Computed values

CuAuGa2Se4 (space group I-4), in the CuAgGa2Se4 lattice by B3LYP → calculated smallest direct gap 1.102 eV